Simulation summary

formula	symmetry	method	mean atomic volume [Å³/atom]
Ta₃MoCo₂	Fmm2	MACE-MPA-0 (machine-learned potential)	15